First-principles data

Ni(Me-amd)2 adsorbed on Al/Ni-terminated NiAl(110) precovered with 4.9 CN per nm², 1.64 nm² cell, Me-amd: N,N'-dimethylacetamidinate / rev-vdW-DF2 / shortest Ni–Al bond length between adsorbate and surface: 2.60 Å / d_Ni–N of the adsorbed species: 1.94 Å